[optB88-vdW//rev-vdW-DF2] scission of surface-bound Mo(C6H6)(CO)3 into surface-bound Mo(CO)3 and C6H6 on Mo(110) (remark: this method puts whole depositions too far uphill): ΔE_rxn (species adsorbed separately) = -0.61 eV
[optB88-vdW//rev-vdW-DF2] O2 dissociation (O2* → 2 O*) on Ru(0001) with 5.9 preadsorbed C2H5 per nm², A = 1.02 nm² (remark: not checked against measurements; an adsorbed state may be short-lived): ΔE_rxn (species adsorbed separately) = -3.81 eV